Computed values

baddeleyite-type HfO₂, complex formed by a Si dopant on a Hf site and a Ti dopant on a Hf site, charge -1, spin 1/2, about C1 symmetry, nucleus: Si with 4 O at 1.65 to 1.73 Å and 1 Ti at 2.83 Å, part of the defect, 2.83 Å from the atom with the most spin; HSE06; spin density integrated over the atom's Voronoi cell 0.001 electrons; s-orbital spin population in the atom's PAW sphere 0.001 electrons
4H-SiC (space group P63mc), S on C's site next to a vacancy of Si, 4H polytype, charge -1, spin 1/2, on the hexagonal site of C and the quasi-cubic site of Si, about C1 symmetry, nucleus: Si with 4 C at 1.85 to 1.89 Å, 1.85 Å from the atom with the most spin; PBEsol on HSE06 geometries; spin density integrated over the atom's Voronoi cell 0.018 electrons